DFT results

Crystal  Case  Functional  Remark  Mean bond length of peroxide O bound to 3 cations (at the surface) [Å]  Mean Bader charge of peroxide O bound to 3 cations (at the surface) [e]
unsupported 8-cation-layer ZrO₂ (110) slab cleaved from the monoclinic P21/c phase  with 3 × (O added as a peroxide) on each face per 39 Å² cell  r²SCAN+rVV10  not checked against measurements  2.27  -0.75